## Mg-substituted polar orthorhombic HfO2 with Mg on 3.12% of cation sites and 1.56% of the O sites vacant to compensate it, (111) film at -3% biaxial strain, one quasi-random Hf31MgO63 cell, uniform polarization reversal through the tetragonal structure
r2SCAN+rVV10 results
remark: not checked against measurements
switching barrier: 41.0 meV per formula unit
energy of the reversed state relative to the start, with the dopants left in place: 13.8 meV per formula unit
spontaneous polarization (half the charge switched along c): 54.6 μC/cm²
spontaneous polarization (normal to the film): 33.0 μC/cm²

## B-doped wurtzite Al0.67Sc0.33N with B on 4.17% of cation sites, stress-free, one quasi-random Al30Sc16B2N48 cell, uniform polarization reversal through the layered hexagonal structure
r2SCAN+rVV10 results
remark: not checked against measurements
switching barrier: 113.1 meV per formula unit
energy of the reversed state relative to the start, with the dopants left in place: 1.6 meV per formula unit

## Gd,Ge-codoped polar orthorhombic (Pca2_1) ZrO2 with Gd on 6.25% and Ge on 3.12% of the cation sites and compensating vacancies on 1.56% of the O sites, stress-free, one quasi-random Zr29Gd2GeO63 cell, uniform polarization reversal with oxygen crossing the cation planes, through Pbcm
r2SCAN+rVV10 results
remark: not checked against measurements
switching barrier: 123.2 meV per formula unit
energy of the reversed state relative to the start, with the dopants left in place: 9.1 meV per formula unit
spontaneous polarization (half the charge switched along c): 70.3 μC/cm²

## Pca2₁ HfO2 with 6.25% La on cation sites and 3.12% F on anion sites, stress-free, one quasi-random Hf30La2O62F2 cell, uniform polarization reversal with oxygen crossing the cation planes, through Pbcm
r2SCAN+rVV10 results
remark: not checked against measurements
switching barrier: 165.8 meV per formula unit
energy of the reversed state relative to the start, with the dopants left in place: 7.1 meV per formula unit
spontaneous polarization (half the charge switched along c): 67.5 μC/cm²

## Cd-substituted polar orthorhombic HfO2 with Cd on 3.12% of cation sites and 1.56% of the O sites vacant to compensate it, stress-free, one quasi-random Hf31CdO63 cell, uniform polarization reversal with oxygen crossing the cation planes, through Pbcm
LDA results
remark: not checked against measurements
switching barrier: 163.3 meV per formula unit
energy of the reversed state relative to the start, with the dopants left in place: 0.0 meV per formula unit
spontaneous polarization (half the charge switched along c): 65.6 μC/cm²

## Sc-doped wurtzite GaN with Sc on 25% of cation sites, (0001) film at +1% biaxial strain, one quasi-random Ga36Sc12N48 cell, uniform polarization reversal through the layered hexagonal structure
GGA-PBEsol results
remark: not checked against measurements
switching barrier: 310.4 meV per formula unit
energy of the reversed state relative to the start, with the dopants left in place: 2.0 meV per formula unit

## (Mg, Hf)-codoped w-Al0.67Sc0.33N with Mg on 8.33% and Hf on 8.33% of cation sites, stress-free, one quasi-random Al24Sc16Hf4Mg4N48 cell, uniform polarization reversal through the layered hexagonal structure
r2SCAN+rVV10 results
remark: not checked against measurements
switching barrier: 25.9 meV per formula unit
energy of the reversed state relative to the start, with the dopants left in place: 3.5 meV per formula unit
spontaneous polarization (half the charge switched along c): 86.9 μC/cm²

## polar orthorhombic (Pca21) ZrO2 with Sc on 12.5% of the cation sites and Nb on 12.5% of the cation sites, stress-free, one quasi-random Zr24Sc4Nb4O64 cell, uniform polarization reversal with the polar and spacer layers swapping roles
HSE06 on r2SCAN+rVV10 geometries results
remark: not checked against measurements; may be too low, as this method's own top may lie elsewhere; another path to the same state is lower
switching barrier: 30.9 meV per formula unit